Computed values

Calculations on the cubic TlBr (110)/hexagonal WSe2 (0001) interface with r2SCAN+rVV10 yield an ideal work of separation (W_sep) of 0.309 J/m², a minimum interfacial distance of 3.50 Å and an interfacial dipole of 0.123 eV.